DFT results

Calculations on cubic tungsten (W) (space group Im3̄m, #229) (under (123)[1̄1̄1] shear, all other stress components relaxed) with DFT-r2SCAN yield a distance between the W-W neighbours that the load stretches most (at 0% shear strain) of 3.167 Å, a distance between the W-W neighbours that the load stretches most (at 1.4% shear strain) of 3.187 Å, a distance between the W-W neighbours that the load stretches most (at 3.5% shear strain) of 3.218 Å, a distance between the W-W neighbours that the load stretches most (at 7% shear strain) of 3.273 Å, a distance between the W-W neighbours that the load stretches most (at 10.5% shear strain) of 3.332 Å and a distance between the W-W neighbours that the load stretches most (at 14% shear strain) of 3.393 Å.